| Formula | Symmetry | Functional | Result |
|---|---|---|---|
| Rb2CoMnS4 | Fddd | r2SCAN+rVV10 | states at the Fermi level per eV per atom of its element (Co 3d) 0.63; states at the Fermi level per eV per atom of its element (Mn 3d) 0.096; states at the Fermi level per eV per atom of its element (S 3p) 0.080 |
| tetragonal GaIn2Ag | #123 | r²SCAN | interband ε2 (3 eV) 5.4; interband ε2 (5 eV) 1.6 |
| Cu2Al | Cmcm | r²SCAN | permittivity at 633 nm (ε1) -7.9; permittivity at 633 nm (ε2) 8.0 |
| cubic EuAgCs2Cl6 | #225 | r2SCAN+rVV10 | net magnetic moment 0.60 μB/atom |